r2SCANh run on Li₂Mg₃Si₂ [R3m] finished: static relative permittivity = 22
r2SCAN+U, with HSE06's ε∞ run on Ba₂VO₄ [P2₁/c] finished: static relative permittivity = 18